nickel silicide NiSi [#62], Fe-for-Ni substitution (Fe(Ni)) | PBEsol on r2SCAN geometries (remark: not checked against measurements) | defect formation energy of dissolved Fe, chemical potentials fixed by bulk Fe and bulk Ni: 0.04 eV
Si dangling bond with mixed back-bonding (two O, one Si) near SiO2-covered Si(110), 1.4 Å into the amorphous SiO2 from interface 1, total charge 0, reaction: Si• + H2O → Si-OH + H | r2SCAN+rVV10 (remark: one path at one site in one model; the released atom ends up bonded, not free; an end point may not be fully relaxed; more than one step, with one saddle converged; not checked against measurements) | reverse barrier: 1.05 eV
amorphous SiO2 with 4.1 OH/nm², reaction C2H2N3* + H* → triazole at a full inhibitor layer of 1,2,4-triazole (bound by triazole + OH* → C2H2N3* + H2O; 3.4 per nm²), 1.45 nm² cell | transition-state theory on optB88-vdW//r2SCAN+rVV10 (remark: r2SCAN+rVV10 missed its lab check on layers' densities and losses; a lower path may exist; one patch of a glass that a learned potential made; the adsorbed product is no minimum; the loss may only thin the layer; the products lie above the transition state; the slab has a lower form) | log10 of the site-normalised net rate (s⁻¹) at 150 °C, parallel reactions not considered: -6.2 | log10 of the site-normalised net rate (s⁻¹) at 250 °C, parallel reactions not considered: -1.7 | log10 of the site-normalised net rate (s⁻¹) at 350 °C, parallel reactions not considered: 1.4 | log10 of the site-normalised net rate (s⁻¹) at 450 °C, parallel reactions not considered: 3.6
gas-phase NO⁺ formation via e⁻ + Mo(CO)2(NO) → Mo(CO)2 + NO⁺ + 2e⁻ | ωB97M-V//ωB97X-D3(BJ) (remark: not checked against measurements; a ground state's spin is unsure) | minimum energy thermochemically required for the reaction at 0 K: 11.79 eV
4H-SiC (P63mc) with As on 1.56% of the C sites (7.6×10²⁰ cm⁻³), periodic array of neutral dopants, site beside 4 Si (hexagonal), at the undoped r2SCAN lattice, site symmetry 3m, no spin-orbit coupling | TASK on r2SCAN geometries (remark: the same calculation in HSE06 missed its lab check; another form is close in energy, and other methods may prefer it) | rigid-band electron optical effective mass of the undoped host at equal carrier density: 0.407 mₑ | unscreened intraband plasma energy ħω_p of the dopant-free host with the Fermi level rigidly shifted to the same electron density: 1.60 eV
normal Zn-O bond near the interface of a-SiO2 on a-InGaZnO4, 0.6 Å into the amorphous SiO2 from interface 1, total charge 0, reaction: among the atoms of Zn-O + NH3, a step that breaks In-O, In-O, Zn-O, Zn-O, Zn-O, Si-N and N-H and forms In-O, Zn-N, Zn-O, Zn-N and O-H | r2SCAN (remark: one path at one site in one model; a more direct path may be much lower; may include a change elsewhere in the stack; only H's modes are counted; not checked against measurements) | change in forward barrier height due to zero-point energy, for hydrogen: -0.068 eV | ZPE correction to the forward barrier (D): -0.048 eV | ZPE correction to the reverse activation energy (H): -0.037 eV | zero-point vibrational energy correction to the reverse activation barrier, deuterium isotope: -0.026 eV | ΔZPE of reaction for H: -0.031 eV | ZPE(final state) − ZPE(initial state), D isotope: -0.022 eV
Mg/Ge co-substituted wurtzite GaN with cation-site fractions of 16.7% Mg and 16.7% Ge, stress-free, one quasi-random Ga32Mg8Ge8N48 cell | r2SCAN (remark: not checked against measurements) | cell parameter a: 3.204 Å | lattice parameter c: 5.194 Å
molybdenite (MoS2) [#194], interstitial H (H(i)), 2H polytype, at the measured lattice, charge -1, Cs symmetry | HSE06 | H–S bond length at the defect: 1.414 Å
gas-phase dissociative electron attachment e⁻ + Ru(allyl)Br → RuBr + allyl⁻ | PBE0-D3(BJ)//ωB97X-D3(BJ) (remark: not checked against measurements) | minimum energy thermochemically required for the reaction at 0 K: 2.64 eV
low-density amorphous InGaZnO4 (5.24 g/cm³), Ga atom (with a share of the trapped electrons; neighbours O at 1.90, 1.90 and 1.93 Å; nearest metal Ga at 2.44 Å; 1.62 Å from the defect) at an O vacancy (charge 0; the missing O was bonded to 2 Ga and 1 Zn; nearest metals Ga at 1.5 Å, Ga at 1.6 Å, Zn at 1.9 Å, Zn at 3.1 Å and Ga at 3.7 Å) | LAK on r2SCAN geometries (remark: such values missed their lab check; a learned potential made the glass; the sign means little, as η is near 1) | ⁷¹Ga QCC (C_Q): -11.3 MHz | quadrupolar asymmetry: 0.91
gas-phase reaction TiF(OMe)3 → TiF(OMe)2 + OMe | a collision-limit estimate on ωB97M(2)//PBE0-D3(BJ) (remark: not checked against measurements) | log10(k∞,max/s⁻¹) at 200 °C: -23.9 | log10(k∞,max/s⁻¹) at 300 °C: -16.2 | log10(k∞,max/s⁻¹) at 400 °C: -10.8
bare Si(100), with buckled dimers (p(2×2)), Si atom (bonded to 2 H and 2 I) of intact adsorbed SiH2I2, coverage 0.85 per nm² | r2SCAN on r2SCAN+rVV10 geometries (remark: at best metastable, as a reacted form is lower) | ground-state QTAIM charge of Si: 2.30 e
amorphous indium gallium oxide with an atomic In:Ga ratio of 1:5, O atom (neighbours Ga at 1.86 Å (which has 4 O), Ga at 1.93 Å (5 O), In at 2.04 Å (5 O); 2.59 Å from the defect) at interstitial H (charge 0; as unbonded H; nearest metals Ga at 2.2 Å, Ga at 2.9 Å, Ga at 3.0 Å, Ga at 3.1 Å and Ga at 3.1 Å) | r2SCAN (remark: a learned potential made the glass; this form is never the stable one in HSE06) | l = 0 component of the spin population in the atom's PAW augmentation sphere: 0.001 electrons | p-orbital spin population in the atom's PAW sphere: 0.032 electrons
Zn+Hf co-substituted rocksalt AlN (cation-site fractions: 25% Zn, 25% Hf), stress-free, one quasi-random Al24Zn12Hf12N48 cell | r2SCAN+rVV10 (remark: not checked against measurements) | cell parameter a: 4.275 Å
Si on Zr's site in a stack of orthorhombic Hf0.5Zr0.5O2 between W(001) electrodes with 6.0 more O per nm², 3.5 Å from the electrode's outer plane at interface 1, in the orthorhombic Hf0.5Zr0.5O2, at a site bonded to 7 O, 7.5×10¹³ per cm² | LAK (remark: one site in one model; the defect moves or rebonds away from this site; includes a wider rearrangement of the stack; far spins add noise; not checked against measurements) | formation energy E_f with E_F set by the electrode (Si and hcp Zr references): 3.99 eV
a 5-layer stack of WS2 in AbA CaC AcA CaC AbA stacking, sites lettered from the bottom, anions in capitals | rev-vdW-DF2 with spin-orbit coupling (remark: not checked against measurements) | vacuum-aligned VBM at Γ (upper-side vacuum): -5.416 eV | fraction of the VBM probability density in layer 1 from the bottom: 7 % | fraction of the VBM probability density in layer 2 from the bottom: 26 % | fraction of the VBM probability density in layer 3 from the bottom: 34 % | fraction of the VBM probability density in layer 4 from the bottom: 26 % | fraction of the VBM probability density in layer 5 from the bottom: 7 %
atomic F adsorbed on Co(0001), with a full layer of H in fcc hollows, coverage 1.19 per nm² | rev-vdW-DF2 (remark: not checked against measurements; at best metastable, as a reacted form is lower in r2SCAN+rVV10) | adsorption energy (negative if bound): -3.21 eV | E_ads (vs. ½ F2): -2.03 eV
Rh(CH2CHCH2)3 adsorbed on H-precovered Rh(111) with 12.7 H atoms per nm², 1.57 nm² cell | RPBE//rev-vdW-DF2 (remark: the same calculation in rev-vdW-DF2 missed its lab check on clean surfaces) | adsorption energy E_ads (negative = bound): 0.40 eV
Cu(111) (clean surface), reaction [CH3S]* + HfCl4 → Cl* + [CH3S]HfCl3 at a full inhibitor layer of methanethiol (bound by MeSH → CH3S* + ½ H2; 6.1 per nm²), 1.48 nm² cell, gas at 10 Pa | transition-state theory on optB88-vdW//r2SCAN+rVV10 (remark: not checked against measurements; from a constrained structure, not a true saddle; with estimated vibrations) | Arrhenius activation energy at 250 °C, relative to the adsorbed state: 0.60 eV | log10 of the surface reaction rate constant relative to the adsorbed state, k in s⁻¹, T = 250 °C: 7.4 | log10 of the reactive sticking probability at 250 °C: -6.4
monoclinic P21/c ZrO2 with 6.25% cation-site Ba doping and 3.12% of O sites vacant for charge compensation, stress-free, one quasi-random Zr30Ba2O62 cell | HSE06 on r2SCAN+rVV10 geometries (remark: not checked against measurements) | relative energy (polar Pca2_1 phase = 0): -32.5 meV per formula unit
gas-phase reaction [AlH2Et]2 → 2 AlH2Et | a collision-limit estimate on CCSD(T)//PBE0-D3(BJ) (remark: not checked against measurements) | log10(k∞,max/s⁻¹) at 200 °C: 3.4 | log10(k∞,max/s⁻¹) at 300 °C: 6.3 | log10(k∞,max/s⁻¹) at 400 °C: 8.3
elementary step H2* + I* → HI* + H* on Al3Sc(111) with mixed Al/Sc termination | harmonic transition-state theory on r2SCAN+rVV10//rev-vdW-DF2 (remark: the same calculation in rev-vdW-DF2 missed its lab check on barriers; a lower path, on which other bonds change too, may exist) | log10 of the forward rate constant in s⁻¹ at 200 °C, per site at unit coverages: -3.4 | log10 of the forward rate constant in s⁻¹ at 300 °C, per site at unit coverages: -0.7 | log10 of the forward rate constant in s⁻¹ at 400 °C, per site at unit coverages: 1.3 | 300 °C reverse rate constant per site at unit coverages, log10(k/s⁻¹): 10.2
reaction 2 Rh(acac)3(g) + 9 Al(CH3)3(g) → Rh2Al9(s) + 6 CH3CHCH2(g) + 6 C2H4(g) + 15/2 C2H2(g) + 12 CO(g) + 24 H2(g), acac: acetylacetonate | rev-vdW-DF2 (remark: this method missed its lab check, putting depositions too far uphill) | electronic contribution to the reaction energy: 40.89 eV | reaction free energy at 200 °C with each gas at 1 bar: 7.57 eV | reaction free energy at 300 °C with each gas at 1 bar: 1.82 eV | reaction free energy at 400 °C with each gas at 1 bar: -3.93 eV
the gas-phase dissociative ionization e⁻ + SnHEt2 → SnHEt + C2H5⁺ + 2 e⁻ | ωB97M-V//ωB97X-D3(BJ) (remark: not checked against measurements) | minimum energy thermochemically required for the reaction at 0 K: 9.53 eV
amorphous gallium zinc oxide with an atomic Ga:Zn ratio of 2:1, O atom (neighbours Ga at 1.80 Å (which has 4 O), Ga at 1.94 Å (5 O), Ga at 1.97 Å (3 O); 2.9 Å from the defect) at an O vacancy holding one H (charge 0; as H on metal; the missing O was bonded to 2 Ga and 2 Zn; nearest metals Ga at 1.9 Å, Zn at 2.1 Å, Ga at 2.1 Å, Zn at 3.2 Å and Ga at 3.2 Å) | LAK on r2SCAN geometries (remark: a learned potential made the glass; this form is never the stable one in HSE06) | l = 0 component of the spin population in the atom's PAW augmentation sphere: 0.004 electrons | p-orbital spin population in the atom's PAW sphere: 0.048 electrons
the gas-phase dissociative electron attachment e⁻ + Ni(dmamp)2 → Ni(dmamp) + dmamp⁻, dmamp: 1-dimethylamino-2-methyl-2-propoxo | B2GP-PLYP-D3(BJ)//ωB97X-D3(BJ) (remark: not checked against measurements; spin-contaminated; an electronic state is unsure) | minimum energy thermochemically required for the reaction at 0 K: 3.39 eV
tetragonal (P42/nmc) ZrO2 with uncompensated O vacancies on 6.25% of the O sites, stress-free, Zr32O60 cell | PBEsol (remark: the same calculation in r2SCAN+rVV10 missed its lab check) | relative energy (polar Pca2_1 phase = 0): 7.5 meV per formula unit
the second intermediate in the aqueous cleavage of the Si-N bond of Si(NH2)(OH)2-NH2 (a cluster model of silicon nitride) by H3PO4, 3 further explicit waters, etchant at 1 mol/L, associative path; at this point: adduct | B3LYP-D4/C-PCM | Si–N(leaving group) distance: 1.934 Å
reaction MoCpN* → MoN* + (Cp)* on Mo(110) | harmonic transition-state theory on optB88-vdW//rev-vdW-DF2 (remark: the same calculation in rev-vdW-DF2 missed its lab check on barriers) | log10(k_1/s⁻¹), forward step, T = 200 °C: 3.5 | log10(k_1/s⁻¹), forward step, T = 300 °C: 5.1 | log10(k_1/s⁻¹), forward step, T = 400 °C: 6.3 | 300 °C reverse rate constant per site at unit coverages, log10(k/s⁻¹): 7.9
polar orthorhombic (Pca21) Hf0.5Zr0.5O2 with La on 6.25% of the cation sites, Ti on 3.12% of the cation sites and compensating vacancies on 1.56% of the O sites, stress-free, one quasi-random Zr15Hf14La2TiO63 cell | LDA (remark: not checked against measurements) | polycrystalline bulk modulus in the Hill approximation: 213 GPa | modulus of rigidity (Hill average): 100 GPa
LaIrIn2 [Cmcm], r2SCAN structure, axes a < c < b | LAK | resistivity–mean free path product for transport along a, constant-λ approximation: 19.3 ×10⁻¹⁶ Ω m² | ρ₀λ product along b (constant mean free path approximation): 20.8 ×10⁻¹⁶ Ω m² | resistivity–mean free path product for transport along c, constant-λ approximation: 16.0 ×10⁻¹⁶ Ω m² | ρ_0λ from the directionally averaged conductivity in the constant-mean-free-path approximation: 18.5 ×10⁻¹⁶ Ω m²
β-Si3N4(0001) substrate with reactive-site densities of 6.0 NH2/nm² and 6.0 NH/nm², reaction N-SiH3* + NH3 + NH3 → N-SiH2(NH2)* + H2 + NH3 (co-reactant's ligand exchange; following N-H* + SiH3(NiPr2) → N-SiH3* + HNiPr2; the grafted Si is bonded to one NH of the surface), 1.50 nm² cell | HSE06-D3(BJ)//r2SCAN+rVV10 (remark: not checked against measurements) | coadsorption energy of the two molecules prior to reaction (negative when bound): -0.71 eV | overall reaction energy, from separated reactants to separated products: -0.42 eV | ΔE_rxn from the separated reactants to the adsorbed products, prior to desorption: -0.87 eV | total desorption energy for the two gaseous byproducts: 0.45 eV